| Crystal | Space group | Method | Remark | Net magnetic moment [μB/atom] |
|---|---|---|---|---|
| nickel chromium niobium oxide Ni3Cr4NbO12 | P1, #1 | r2SCAN+U | the magnetic order is undecided | 0.25 |
| copper zinc oxide Cu3Zn2O5 | P222, #16 | r2SCAN | - | 0.00 |